DFT results

- Te (space group Pm3̄m): CHGNet 0.3.0 (machine-learned potential) elastic constant C11 44.29 GPa, elastic constant C12 56.92 GPa, elastic constant C44 1.66 GPa
- KNaPbN₂ (potassium sodium lead nitride) (space group P4̄m2): PET-MAD-S 1.6 (machine-learned potential) elastic constant C11 73.81 GPa, elastic constant C12 40.96 GPa, elastic constant C13 24.05 GPa, elastic constant C33 62.40 GPa, elastic constant C44 -8.26 GPa
- PbSiP2 (space group R3m): optB88-vdW elastic constant C11 93.26 GPa, elastic constant C12 24.66 GPa, elastic constant C13 5.65 GPa, elastic constant C33 34.15 GPa, elastic constant C44 -6.79 GPa
- intermetallic WRu₂Al (space group Fm3̄m): PBE elastic constant C11 270.1 GPa, elastic constant C12 252.5 GPa, elastic constant C44 117.3 GPa, Poisson's ratio (Hill average) 0.414
- WMoCo6 (space group P4/mmm): EAM (force field) elastic constant C11 133.2 GPa, elastic constant C12 219.8 GPa, elastic constant C13 164.9 GPa, elastic constant C33 214.8 GPa, elastic constant C44 98.23 GPa
- B2 ZnNi: PET-OMat-S (machine-learned potential) elastic constant C11 139.9 GPa, elastic constant C12 154.7 GPa, elastic constant C44 105.8 GPa
- Ti (space group Im3̄m): GFN1-xTB (tight binding) (remark: doubtful: the cell is unstable against strain in DFT) elastic constant C11 108.1 GPa, elastic constant C12 151.4 GPa, elastic constant C44 93.56 GPa
- SnZn3O4 (space group P3m1): MACE-MPA-0 (machine-learned potential) elastic constant C11 139.1 GPa, elastic constant C12 74.85 GPa, elastic constant C13 50.03 GPa, elastic constant C33 152.3 GPa, elastic constant C44 -27.12 GPa